Calculated properties

| Compound | Space group | Method | Result | expt. |
|---|---|---|---|---|
| Rb3TeO4F | P-43m | r2SCAN meta-GGA | nearest neighbours (Te–O) 1.82 Å; nearest neighbours (Rb–O) 2.88 Å; nearest neighbours (Rb–F) 2.95 Å | - |
| SrAlGeH | P3m1 | r2SCAN meta-GGA | field gradient Vzz (H) 0.46 ×10²¹ V/m²; field gradient's asymmetry (H) 0.00; quadrupole coupling size (H) 0.032 MHz; highest NQR line (H) 0.024 MHz | - |
| Na3H2At | I4/mmm | r2SCAN meta-GGA | electrons per atom (filled shells, H 1s) 1.6; band centre from the valence band top (filled shells, H 1s) -0.87 eV; electrons per atom (filled shells, At 6p) 5.7; band centre from the valence band top (filled shells, At 6p) -1.52 eV | - |
| Si2Te2I | P-1 | r²SCAN+rVV10 | hole mass (at 19° from a) 0.29 m_e; hole mass (at 10° from b) 0.88 m_e; hole mass (at 11° from the normal to the ab plane) 2.1 m_e | - |
| Li4Am(BO3)2 | P42/mnm | r2SCAN meta-GGA | energy of formation -2.52 eV per atom | - |
| K2CeBiS4 | P2/m | r²SCAN+rVV10 shifted to the HSE06 gap | onset of direct absorption at 1 per μm 2.97 eV; computed onset above band gap 0.22 eV; onset of direct absorption at 10 per μm 5.18 eV; direct absorption at 589 nm 0.00 per μm; efficiency of an ideal solar cell 0.5 μm thick by direct absorption 3.6 % | - |
| PrAl2Si2 | P-3m1 | r2SCAN meta-GGA | permittivity at 633 nm (ε1) 8.6; permittivity at 633 nm (ε2) 14 | - |
| Tl2CdUS4 | P2/m | r²SCAN+rVV10 | mean electron mass 1.80 electron masses | - |
| In6SbO12 | R-3 | r2SCAN meta-GGA | mean Bader basin volume (In) 11.7 Å³; mean Bader basin volume (Sb) 9.1 Å³; mean Bader basin volume (O) 12.9 Å³ | - |
| NaCuMgS2 | P2/c | HSE06 hybrid DFT | computed band gap 3.58 eV | - |
| SrZrSi2O7 | C2 | r2SCAN meta-GGA | hole mass (at 4° from [10−1]) 2.5 m_e; hole mass (at 19° from [101]) 5.0 m_e; hole mass (along b) 7.2 m_e | - |
| Li2ZnS2 | P3m1 | r²SCAN shifted to the HSE06 gap | onset of direct absorption at 1 per μm 3.47 eV; computed onset above band gap 0.13 eV; onset of direct absorption at 10 per μm 4.50 eV; direct absorption at 589 nm 0.00 per μm; efficiency of an ideal solar cell 0.5 μm thick by direct absorption 1.5 % | - |
| Sc2FeRh5B2 | P4/mbm | r2SCAN meta-GGA | resistivity times mean free path along worst axis 56.0 ×10⁻¹⁶ Ω m²; spin polarisation of current 44 % | - |
| MgCrSF5 | P1 | r²SCAN+U shifted to the HSE06 gap | refractive index at 589 nm (at 60° from a) 1.45; refractive index at 589 nm (at 25° from b) 1.46; refractive index at 589 nm (at 32° from a) 1.68 | - |
| Tl2CuCoO4 | Fddd | r²SCAN+U+rVV10 | density 6.43 g/cm³; formation energy with spin-orbit coupling -0.713 eV/atom | - |
| MgNi2O4 | Cm | r²SCAN+U shifted to the HSE06 gap | refractive index at long wavelengths 2.54; electronic permittivity 6.44; refractive index at 589 nm 3.01; birefringence at long wavelengths 0.152; birefringence at 589 nm 0.247; onset of direct absorption at 1 per μm 1.82 eV | - |
| C6H8AgBrN2 | P21/c | r²SCAN+rVV10 | electrons per atom (filled shells, Ag 4d) 9.9; band centre from the valence band top (filled shells, Ag 4d) -1.96 eV; electrons per atom (filled shells, C 2p) 2.8; band centre from the valence band top (filled shells, C 2p) -5.71 eV; electrons per atom (filled shells, N 2p) 3.8; band centre from the valence band top (filled shells, N 2p) -5.26 eV | - |
| TiRuCl6 | P31m | r²SCAN + SOC | valence spin splitting 2 meV; conduction spin splitting 0.00 meV | - |
| cubic sodium chlorate | - | r2SCAN meta-GGA | energy above hull 121 meV/atom; cohesive energy 2.91 eV/atom; density 2.53 g/cm³ | density = 2.49 g/cm³ (FeSi type) |
| Sc2Ru3Al | P63/mmc | r2SCAN meta-GGA | nearest neighbours (Ru–Ru) 2.56 Å; nearest neighbours (Ru–Al) 2.57 Å; nearest neighbours (Sc–Ru) 2.97 Å | - |
| SrAu4In | F-43m | r2SCAN meta-GGA | field gradient Vzz (Sr) 0.00 ×10²¹ V/m²; field gradient Vzz (In) 0.00 ×10²¹ V/m² | - |
| Nd3Pt2 | R-3 | r2SCAN meta-GGA | interband ε2 (0.5 eV) 92; interband ε2 (0.75 eV) 54; interband ε2 (1 eV) 39; interband ε2 (1.25 eV) 31; interband ε2 (1.5 eV) 25; interband ε2 (2 eV) 18 | - |
| lanthanum beryllate | C2/c | r2SCAN meta-GGA | shear modulus 82.4 GPa; Young's modulus 210 GPa; Poisson ratio 0.27; density 6.07 g/cm³; hydrostatic bulk modulus 150 GPa; universal anisotropy index 0.48 | density = 6.061 g/cm³ (monoclinic, single crystal) |
| SrCuF6 | R-3m | r2SCAN meta-GGA | log moment slope with log volume 0.00; hydrostatic bulk modulus 65.4 GPa | - |
| CoW(PO4)2 | P21/m | r²SCAN+U | electrons per atom (filled shells, Co 3d) 7.2; band centre from the valence band top (filled shells, Co 3d) -3.33 eV; electrons per atom (filled shells, W 5d) 3.5; band centre from the valence band top (filled shells, W 5d) -4.03 eV; electrons per atom (filled shells, P 3p) 1.0; band centre from the valence band top (filled shells, P 3p) -6.83 eV | - |
| La3NbSb5 | P63/mcm | r²SCAN+rVV10 | absorption of a small sphere in water (400 to 700 nm) 13 μm²/μm³; absorption of a small sphere in water (700 to 1350 nm) 4.8 μm²/μm³ | - |
| Sr2CaPt7Si2 | R-3m | r2SCAN meta-GGA | quadrupole coupling size (Ca) 1.63 MHz; highest NQR line (Ca) 0.349 MHz; field gradient Vzz (Si) -2.92 ×10²¹ V/m²; field gradient's asymmetry (Si) 0.00 | - |
| K4Ta2S11 | P-1 | r²SCAN+rVV10 | distance to the next valence band 0.00 eV | - |
| Ti2NbCo3 | Imma | r2SCAN meta-GGA | mean Bader charge (Ti) 1.33 e; mean Bader charge (Nb) 0.75 e; mean Bader charge (Co) -1.14 e | - |
| NaFeInF6 | P42nm | r²SCAN+U shifted to the HSE06 gap | computed onset above band gap 2.81 eV; onset of direct absorption at 10 per μm 7.23 eV; direct absorption at 589 nm 0.00 per μm; efficiency of an ideal solar cell 0.5 μm thick by direct absorption 0.5 % | - |
| Li4SrIn8 | I4/mmm | r2SCAN meta-GGA | plasma frequency 4.73 eV; rms Fermi velocity 7.29 ×10⁵ m/s; resistivity times mean free path 17.8 ×10⁻¹⁶ Ω m²; lowest plasma frequency 4.10 eV; highest plasma frequency 5.79 eV; resistivity times mean free path along best axis 13.3 ×10⁻¹⁶ Ω m² | - |
| Sc5ZrIn4 | P4/mmm | r2SCAN meta-GGA | wavelength (dip in reflectance) 650 nm; reflectance (dip in reflectance) 47 % | - |